DFT results

Crystal; Space group; Case; Functional; Remark; Near-Fermi-level density of states (DOS, window half-width ≈ 0.2 eV) [states/eV per atom]
(001)-oriented PdNiGe surface; P4/nmm; 12.4 Å thin film; r²SCAN; -; 0.198
TiGaSb; Fdd2; -; GGA-PBEsol; -; 0.385
(10-10)-oriented Li2RhPtGa4 surface; R-3m; 6.3 Å thin film; r²SCAN; -; 0.433
BaCd2Sb2; P-3m1; -; GGA-PBEsol; doubtful; 0.035